Computed values

r2SCAN+rVV10 predicts that Ba2CdB2O6 in C2/m (+3% uniaxial strain along [010]) has an atomic volume of 13.5 Å³/atom.

LDA predicts that CsKNaSb in P-3m1 (-3% uniaxial strain along [11-20]) has an atomic volume of 37.1 Å³/atom.

GGA-PBEsol gives BaIn4O9Sr2 in R32 an atomic volume of 14.8 Å³/atom.

rMS-RPBEl predicts that TaNb2Ru in F-43m has an atomic volume of 16.5 Å³/atom.